## Si(110), with one H on each top Si atom, reaction Si-H* + B2H6 → Si-B2H5* + H2, 1.25 nm² cell
r2SCAN+rVV10 results
d(B–Si) of the new bond in the product: 2.02 Å